Simulation summary

an isolated pair of neutral O and Tc atoms, lowest electronic state found, relative to the separate atoms by scalar-relativistic MP2 (remark: not checked against measurements) → interaction energy ΔE_int at 0.3 Å 2698.8 eV, interaction energy ΔE_int at 0.35 Å 1830.8 eV, interaction energy ΔE_int at 0.4 Å 1290.0 eV, interaction energy ΔE_int at 0.45 Å 938.2 eV, interaction energy ΔE_int at 0.5 Å 696.4 eV, interaction energy ΔE_int at 0.6 Å 385.3 eV
TiH(NH)F* → TiH(NH)* + F* on N/Ti-terminated TiN(100) by optB88-vdW//rev-vdW-DF2 (remark: this method puts whole depositions too far uphill) → energy of reaction with all species adsorbed separately 1.22 eV